DFT results

- N-doped Σ9 (221)[1-10] symmetric tilt grain boundary of fcc Cu, areal solute density 1/0.77 nm⁻²: DFT-PBEsol (remark: the same calculation in r2SCAN missed its lab check) ΔE_seg for the lowest-energy segregation site, bulk Cu interstitial reference (negative = attractive) -0.61 eV